First-principles data

According to r²SCAN, YCo2P2 (I4/mmm) (-2.4% biaxial strain in the (100) plane, other dimensions held) has a lowest zone-center optical phonon frequency (negative if imaginary) of 180.9 cm^-1. According to r²SCAN, TaNb3V4Al4 (Pmm2) (+1% biaxial strain in the (001) plane, other dimensions held) has a lowest zone-center optical phonon frequency (negative if imaginary) of 93.21 cm^-1. At the PBEsol level, Lu2InSn3O6 (C2/m) shows a lowest zone-center optical phonon frequency (negative if imaginary) of 47.20 cm^-1. At the PBEsol+D3(BJ) level, Be6S5O (P31m) (-0.8% biaxial strain in the (0001) plane) shows a lowest zone-center optical phonon frequency (negative if imaginary) of 169.5 cm^-1, a mean electronic dielectric constant ε∞ of 5.420, a mean long-wavelength refractive index of 2.328 and an extraordinary minus ordinary refractive index of 0.024.